Calculations on Fe6AlGe [P4/mmm] with HSE06 (remark: doubtful: it relaxed to a cell whose proportions differ from the given one's by over 8%) yield an enthalpy of formation of -0.1 eV atom⁻¹.
Calculations on the Mo-Cr compound MoCr<sub>7</sub> [I4/mmm] (+1% equibiaxial strain in (001)) with r2SCAN yield an out-of-plane strain normal to (001) of -0.558 %.